Calculated properties

## Sc4SiTe3 (space group No. 13), sulfur substituting for tellurium (site 1 of 3), 1-in-12 replacement
MACE-MPA-0 (machine-learned potential) results
substitution energy: -1.2 eV

## Al4NiCoRu2 (1 0 0) surface (space group No. 139), film 8.3 angstroms in thickness
r2SCAN results
surface energy per unit area: 2.3 J/m²

## GaRh7 (space group No. 225), zinc substituting for gallium, 1-in-4 replacement
PET-OMAD-S (machine-learned potential) results
substitution energy: 0.7 eV

## Bi3ScO6 (0 1 0) surface (space group No. 14), film 12.3 angstroms in thickness
r2SCAN+rVV10 results
conduction band minimum below the vacuum level: 3.0 eV

## delafossite CuFeO2 (space group R-3m), Zn substituting for Cu, 25% Zn
r2SCAN results
lattice constant a: 3.022 Å
average nearest-neighbor distance at the 2-coordinate dopant site: 1.806 Å

## HgBeS2 (11-20) surface (space group No. 160), film 5.6 angstroms in thickness
HSE12 results
theoretical E_g (direct): 3.175 eV

## Ru2PtNi (space group R3m)
SevenNet-0 (machine-learned potential) results
bulk elastic modulus: 294 GPa

## ReEuBa2O6 (1 1 0) surface (space group No. 225), film 6.0 angstroms in thickness
HSE06 results
remark: not the ground state; doubtful
conduction band minimum below the vacuum level: 1.9 eV

## FeLaBaO4 (space group No. 107), neutral interstitial barium, cell size N_atoms = 35
r2SCAN results
greatest distance moved by any host atom: 0.622 Å

## NiCs2Cl5 (space group No. 107), neutral chlorine vacancy (site 1 of 2), pure-element reservoirs, 32-atom supercell
WC results
remark: doubtful: it includes the strain energy of another functional's geometry
E_f: 1.1 eV

## Cu2SiS3 (space group No. 43)
r2SCAN results
enthalpy of formation: -0.6 eV/atom

## Co3AuSb12 (space group R-3), neutral Sb vacancy (next to 2 Co), 32-atom cell, from the pure elements
r2SCAN results
E_f: 1.9 eV